Computed values

DFT (r2SCAN) gives B at the Σ11 (113)[1-10] symmetric tilt grain boundary of fcc Ir (0.86 nm² per solute atom) (remark: this method missed its lab check) an impurity segregation energy at the preferred site with respect to an interstitial position in bulk Ir (negative = exothermic) of -1.12 eV.
DFT (PBEsol) gives hydrogen at the coincidence-lattice interface of iridium (111) with the oxygen-terminated (0001) face of α-quartz SiO2 (A = 0.83 nm² per solute, coincidence lattice of 13:4 surface meshes, azimuthal rotation 13.9°, SiO2 strained by -0.4% and -0.4%) (remark: not checked against measurements; an idealized interface, with no sites tried inside the SiO2; the partner has distorted) an impurity segregation energy at the preferred site with respect to an interstitial position in bulk Ir (negative = exothermic) of -2.14 eV.
DFT (r2SCAN) predicts that H at the Ir/TiN coincidence phase boundary with (111) planes facing each other and N-terminated TiN (most stable interstitial site, 1.02 nm² per solute atom, 16:13 coincidence of surface unit cells, 13.9° in-plane rotation, strain in TiN of 0.8% and 0.8%) (remark: not checked against measurements; an idealized interface, with no sites tried inside the TiN) has a segregation energy relative to an interstitial site in bulk Ir (negative = favorable segregation) of -1.16 eV.